formula; method; smallest bond length between Si of the adsorbate and Cu of the surface [Å]; d(Cl–Si) in the adsorbate [Å]
SiCl2 adsorbed on Cu(111); rev-vdW-DF2; 2.29; 2.09